amorphous Ga-Zn oxide (Ga:Zn = 1:2), Zn atom (neighbours O at 1.96, 2.07 and 2.09 Å; H at 1.82 Å; nearest metal Zn at 2.66 Å; 1.48 Å from the defect) at an O vacancy holding one H (charge 0; as H on metal; the missing O was bonded to 4 Zn; nearest metals Zn at 1.5 Å, Zn at 1.6 Å, Zn at 1.8 Å, Zn at 2.4 Å and Zn at 3.5 Å) by LAK on r2SCAN geometries (remark: not checked against measurements; a learned potential made the glass; the isotropic part lacks core polarization; this form is never the stable one in HSE06) => isotropic ⁶⁷Zn hyperfine coupling constant 72.3 MHz, principal ⁶⁷Zn HFCC (smallest in magnitude) 60.8 MHz, principal ⁶⁷Zn hyperfine coupling constant of intermediate magnitude 67.4 MHz, ⁶⁷Zn hyperfine principal value (largest in magnitude) 88.6 MHz
reaction Ru(cymene)(tmm)* → Ru(CH2C(CH)CH2)(cymene)* + H* on Ru(0001) precovered with 7.5 CO per nm², 1.59 nm² cell, cymene: p-cymene, tmm: trimethylenemethane by optB88-vdW//rev-vdW-DF2 (remark: the same calculation in rev-vdW-DF2 missed its lab check on clean surfaces' barriers; a lower path may have been missed; any barrier to entering the layer is left out) => ETS − E(gas-phase reactant) -1.44 eV
tetragonal P4mm BaTiO3(001) ferroelectric capacitor with Pt(001) electrodes under short-circuit boundary conditions, N = 17 cation planes, BaO terminating layer, fcc Pt strained to fit the film, abrupt monodomain model, 100% Sr on the outermost cation sites of the top interface, P pointing away from the top interface, layer index starting at the interface P points away from by r2SCAN+rVV10 (remark: not checked against measurements) => out-of-plane polar off-centering of cations relative to anions in cation plane 7 0.14 angstrom, out-of-plane polar off-centering of cations relative to anions in cation plane 8 0.15 angstrom, out-of-plane polar off-centering of cations relative to anions in cation plane 9 0.14 angstrom, out-of-plane polar off-centering of cations relative to anions in cation plane 10 0.15 angstrom, out-of-plane polar off-centering of cations relative to anions in cation plane 11 0.14 angstrom, out-of-plane polar off-centering of cations relative to anions in cation plane 12 0.15 angstrom
4H-carborundum (space group P6_3mc), Nb_Si defect, energetically preferred configuration in each charge state by HSE06 (remark: not checked against measurements) => E_f(strained) − E_f(unstrained) for q = +1 at EF = E_VBM, hydrostatic ΔV/V0 = -1.5% 154 meV, E_f(strained) − E_f(unstrained) for q = +1 at EF = E_VBM, hydrostatic ΔV/V0 = +1.5% -149 meV, change in defect formation energy at -2% biaxial strain in the (001) plane for charge state +1, with the Fermi level at the VBM 525 meV, change in defect formation energy at +2% biaxial strain in the (001) plane for charge state +1, with the Fermi level at the VBM -372 meV, formation energy at -1% strain under [100] uniaxial stress relative to the unstrained crystal, charge state +1, energetically most favourable orientation, Fermi level at the valence band maximum 154 meV, formation energy at +1% strain under [100] uniaxial stress relative to the unstrained crystal, charge state +1, energetically most favourable orientation, Fermi level at the valence band maximum -58 meV
bare cubic TaN(100), distorted, C atom (bonded to 2 H and C, and to Ta of the surface; one of 2 alike) of intact adsorbed C2H4, coverage 0.65 per nm² by RPBE ΔSCF on r2SCAN+rVV10 geometries (remark: not checked against measurements; the thin slab distorts; the surface is metastable, as it has a lower form; the slab is probably too thin, so it may be 0.4 eV off) => EB(C 1s) + Φ(adsorbate-free surface) − EB(C 1s, C bonded to 2 H and C in C2H4 gas) -4.41 eV
F-covered monoclinic ZrO2(-111), 18.0 F atoms/nm², reaction Zr* + 4 F* → Zr vacancy + ZrF4(g) at a top Zr atom (originally bonded to 6 F; already out on the surface, 6.4 Å from its lattice site), reconstructed surface, 1.33 nm² cell by ωB97M-V//r2SCAN+rVV10 (remark: not checked against measurements; the surface has many rebuilt forms, and lower ones may exist; the surface is metastable, as it has a lower form) => E_des(etch product) 2.53 eV
Si–Si bond oxidation in Si(SiH3)(OH)2-SiH3 (Si cluster model) by aqueous HO2⁻, 6 additional explicit water molecules, 1 M etchant, stepwise oxidation by LC-ωPBE-D3(BJ)/SMD//B3LYP-D4 (remark: this method missed its lab check) => activation free energy at 25 °C (largest rise from the reactants or any earlier minimum) 61.9 kJ mol⁻¹, lg(k/s⁻¹) per bond from Eyring theory at 25 °C and c(etchant) = 1 mol/L 2.0
reaction Hf(Cp)* → Hf(cyclo[CCHCHCHCH])* + H* on Hf/N-terminated HfN(100) by harmonic transition-state theory on optB88-vdW//rev-vdW-DF2 (remark: the same calculation in rev-vdW-DF2 missed its lab check on barriers) => log10(kf/s⁻¹) at 200 °C 1.3, log10(kf/s⁻¹) at 300 °C 3.2, log10(kf/s⁻¹) at 400 °C 4.6, log10 of the reverse rate constant in s⁻¹ at 300 °C, per site at unit coverages 0.9
copper (Cu) (space group Fm-3m), adsorbed atomic Si on the (100) surface, Si adsorbed at the step of unreconstructed (9 -1 1) (step line along [011], 11.4 Å terraces), one per 7.6 Å of step, bonded to 2 Cu of the step foot, 2 Cu of the terrace and 1 Cu of the step edge by r2SCAN+rVV10 on rescaled PBEsol geometries (remark: not checked against measurements) => relative energy ΔE with respect to the most favorable terrace site -0.36 eV
freestanding Ga2O3 membrane with (100) faces and 6 cation layers, taken from the β polymorph (C2/m), indexed on a 12.2 × 3.0 × 5.8 Å cell, 2×1 cell, bare, doped with 1 Mg for Ga and 1 interstitial H per 35 Å² cell, dopants in the middle layers by r2SCAN+rVV10 (remark: not checked against measurements) => ⟨ECoN⟩ of Mg 5.8, average nearest-neighbor bond length of Mg 2.063 angstrom, mean net atomic charge of Mg from Bader analysis 1.69 e, shortest Mg–H distance 2.86 angstrom, average change in bond vectors far from the dopants 0.01 angstrom
bare Si0.5Ge0.5(100), with buckled dimers (p(2×2)), C atom (in C8H13Pt; bonded to H, 2 C and Pt) of reacted Pt(MeCp)Me3 (split into C8H13Pt (on Ge and Si) and CH3 (on Si)), coverage 0.82 per nm² by HSE06 ΔSCF on r2SCAN+rVV10 geometries (remark: its lab check passed, but had no case like this; one random arrangement of the alloy; other products may be lower; less sure, as electrons probably drifted into a level that the hole pulls down) => C 1s binding energy (referenced to the vacuum level of the adsorbate-free surface, calibrated to one measured line) 289.36 eV
low-cristobalite SiO2(101) (single-silanol coverage: 4.9 nm⁻²), band of the Si-O stretch of OH bonded to Hf and Si (one mode per cell) at the reacting site after the step O-HfCl3* + H2S → O-HfCl2(SH)* + HCl (earlier: HfCl4 binds at O-H and loses Cl as HCl), cell area 1.6 nm² by PBEsol (remark: not checked against measurements; the product may have lower forms; rough, from few k-points) => per-cell infrared absorption intensity summed over x and y in the surface plane 240 km/mol
MgZnO2 (space group Pmc2_1), W_Mg defect, atomically ordered alloy by HSE06 (remark: spin-orbit coupling matters here, and is left out; less sure for a partly filled d or f shell; the host's gap may be too narrow) => transition level (3+/4+) above Ev 1.36 eV, transition level (3+/4+) below Ec 2.50 eV, triple donor level (2+/3+) above Ev 1.91 eV, triple donor level (2+/3+) below Ec 1.96 eV, double donor level (+/2+) above Ev 3.59 eV, double donor level (+/2+) below Ec 0.27 eV
wurtzite-structure AlN containing 16.7 at.% magnesium and 16.7 at.% silicon relative to total cations, (0001) thin film, in-plane biaxial strain -3%, one Al32Mg8Si8N48 quasirandom supercell, homogeneous ferroelectric switching along the path through the planar h-BN-like configuration by HSE06 on r2SCAN+rVV10 geometries => calculated energy band gap (at the transition state) 4.09 eV
alpha-diarsenic tritelluride, Mn_i defect by HSE06 (remark: this charge state isn't settled) => nearest-neighbour Mn–Te distance, charge state +2 2.85 angstrom, nearest-neighbour Mn–As distance, charge state 0 2.51 angstrom
dissociation of Al(CH3CH(CH2)CH3)2(acac)* into Al(CH3CH(CH2)CH3)(acac)* and CH3CH(CH2)CH3* on Al/Ru-terminated RuAl(110), acac: acetylacetonate by RPBE//rev-vdW-DF2 => ETS − E(gas-phase reactant) 1.17 eV